hexagonal U2NiZnSn2 (P-6m2), under biaxial strain of +3% in the (0001) plane by r2SCAN meta-GGA -> density of states within about 0.2 eV of the Fermi level 0.805 states/eV per atom, spin polarisation near the Fermi level 41.40 %, largest spin moment on one atom 2.938 μB, energy relative to the unstrained cell 17.60 meV/atom, mean in-plane stress, positive in tension 4.754 GPa
trigonal Hf2ZrSe3Te3 (P3m1) by r2SCAN+rVV10 -> energy of formation -1.28 eV per atom
orthorhombic KAu2AsO4 (I222) by r2SCAN meta-GGA -> calculated band gap 0.56 eV
cubic CsNaLaRuO6 (F-43m) by revTPSS -> density of states within about 0.2 eV of the Fermi level 0.519 states/eV per atom
elpasolite Rb2NaNiF6 by GGA-PBEsol -> volume 14.5 Å³ per atom
orthorhombic Mo3RuIrPt (Amm2) by PET-OMat-S (machine-learned potential) -> shear modulus (Hill average) 109.7 GPa, Young's modulus (Hill average) 288.3 GPa, Poisson's ratio (Hill average) 0.314, longitudinal speed of sound in a polycrystal 5.321 km/s, transverse speed of sound in a polycrystal 2.773 km/s, elastic Debye temperature 374.1 K
rhombohedral RuPt2AgAu4 (R-3m) by MACE-MPA-0 (machine-learned potential) -> volume 17.0 Å³ per atom
triclinic ordered TaInOBr0.5Cl3.5 (P1) by r2SCAN+rVV10 -> density 4.709 g/cm³, mean distance to the nearest neighbour 2.360 Å, lattice constant a 6.457 Å, lattice constant b 7.740 Å, lattice constant c 8.229 Å, mean distance from the In site to its first shell of neighbours 3.299 Å
orthorhombic YAuOS (Cmme), with the lattice vectors of LaAuOS by GGA-PBEsol -> mean distance to the nearest neighbour 2.335 Å, mean distance from the Y site to its 4 nearest neighbours 2.291 Å
tetragonal Sr4PbS5 (I4/m) by DFT-LDA (remark: doubtful: it includes the strain energy of another functional's geometry) -> energy of formation -2.11 eV per atom
IrPb2 (Fm-3m) by HSE06 hybrid DFT -> calculated band gap 0.00 eV
orthorhombic Mg2TiO4 (Imma), at a pressure of 8 GPa by HSE06 hybrid DFT -> lattice constant a 5.786 Å, lattice constant b 11.88 Å, lattice constant c 8.290 Å, density 3.742 g/cm³, mean distance to the nearest neighbour 1.877 Å, shortest distance from Mg to its first shell of neighbours 2.008 Å [observed: Mg2TiO4 (Fd-3m) at ambient pressure: density = 3.52 g/cm³ (single crystal, synthetic octahedral crystals, specific gravity)]
Cu2SiS4 (I-42m) by HSE06 hybrid DFT -> calculated band gap 0.00 eV
Ni5Si (P-62m), +0.75% uniaxial strain along [11-20] by r2SCAN meta-GGA -> lattice constant a 4.241 Å, lattice constant c 3.993 Å, density 8.539 g/cm³, mean distance to the nearest neighbour 2.436 Å, shortest distance from Si to its first shell of neighbours 2.438 Å, longest distance from Si to its first shell of neighbours 2.464 Å
orthorhombic FeCuSi (Cmcm) by GGA-PBEsol -> density of states within about 0.4 eV of the Fermi level 0.558 states/eV per atom, largest spin moment on one atom 1.536 μB
MgSiN2 (Cm), on the lattice of MgGeN2 by vdW-DF-cx (remark: doubtful) -> hole mass (harmonic mean over directions) 1.424 m_e